First-principles data

Calculations on Sc2HfGa6 [P6/mmm] with r2SCAN meta-GGA (remark: metallic, and in good metals electrons carry most of the heat) yield a bulk over shear modulus of 1.80, a longitudinal sound speed of 4.90 km/s, a transverse sound speed of 2.77 km/s, a mean sound speed of 3.08 km/s, a Debye temperature of 355 K and a minimum lattice thermal conductivity of 0.87 W/(m K). With r²SCAN+rVV10, we obtain for Sn2Te3 [R-3m] (remark: metallic, and in good metals electrons carry most of the heat) a bulk over shear modulus of 4.13, a longitudinal sound speed of 2.61 km/s, a transverse sound speed of 1.12 km/s, a mean sound speed of 1.26 km/s, a Debye temperature of 119 K and a minimum lattice thermal conductivity of 0.27 W/(m K).